SrCaGaGe (Amm2) was studied in DFT-r2SCAN, where its plasma energy equals 2.38 eV, its root-mean-square Fermi velocity equals 4.67 ×10⁵ m/s, its bulk resistivity × electron mean free path equals 41.4 ×10⁻¹⁶ Ω m², its ω_p,min equals 0.98 eV, its maximum plasma energy ħω_p equals 3.68 eV and its ρλ along the most favorable axis equals 17.6 ×10⁻¹⁶ Ω m².
Within DFT-r2SCAN, monoclinic Ta3WB4 (Pm, #6) is found to have a K_0 of 315 GPa.
tetragonal Zr8Cu3Zn (P4/mmm, #123) was studied in DFT-r2SCAN, where its single-crystal elastic constant C11 equals 174 GPa, its single-crystal elastic constant C12 equals 67.8 GPa, its single-crystal elastic constant C13 equals 93.4 GPa, its single-crystal elastic constant C33 equals 143 GPa, its single-crystal elastic constant C44 equals 65.6 GPa and its single-crystal elastic constant C66 equals 32.8 GPa.
orthorhombic Cs2TeOF4 (Cmcm, #63) was studied in DFT-r2SCAN, where its a-axis hole mass m_h,a equals 7.3 m0 and its c-axis hole effective mass equals 23 m0.
monoclinic Pt2AlSn (P21/m, #11) was studied in DFT-r2SCAN, where its average Bader charge of Pt equals -1.49 e, its average Bader charge of Al equals 2.09 e and its average Bader charge of Sn equals 0.89 e.
triclinic AgMnHF6 (P1, #1) was studied in r²SCAN+U, where its hole effective mass at 20° from [1−11] equals 0.60 m0, its hole effective mass at 12° from [10−1] equals 3.7 m0 and its hole effective mass at 17° from [111] equals 10 m0.
Within r²SCAN+rVV10, tetragonal BaIn2Se4 (I422, #97) is found to have an electron density-of-states effective mass of 0.65 m0, a 300 K effective density of conduction-band states N_C of 1.3e+19 cm^-3, a CB1–CB2 separation of 1.30 eV, an effective mass of a hole (m*_h) of 1.2 m0, a m_h* (DOS) of 3.4 m0 and a N_v at 300 K of 1.6e+20 cm^-3.
Within r²SCAN+U, triclinic BaFe2(PO4)2 (P1, #1) is found to have an average Bader charge of Ba of 1.71 e, an average Bader charge of Fe of 1.51 e, an average Bader charge of P of 3.86 e and an average Bader charge of O of -1.56 e.
Within DFT-r2SCAN, orthorhombic La3TaO7 (Cmmm, #65) is found to have a n(La 5d) per atom summed over filled states of 1.1, a band center ε_5d − E_VBM of occupied La states of -2.08 eV, a n(La 4f) per atom summed over filled states of 0.2, a band center ε_4f − E_VBM of occupied La states of -1.00 eV, a n(Ta 5d) per atom summed over filled states of 2.3 and a band center ε_5d − E_VBM of occupied Ta states of -3.28 eV.
Co4NiPt5 (P4/mmm) was studied in DFT-r2SCAN, where its K_0 equals 227 GPa.
δ-thulium(III) sulfide was studied in r²SCAN shifted to the HSE06 gap, where its refractive index at 589 nm for light polarized along c equals 2.56, its refractive index along the b axis at 589 nm equals 2.58 and its refractive index n at 589 nm for polarisation normal to (100) equals 2.60.
orthorhombic Mn2Pt3Cu3 (Pmmm, #47) was studied in DFT-r2SCAN, where its ρ × λ (worst axis) equals 28.7 ×10⁻¹⁶ Ω m².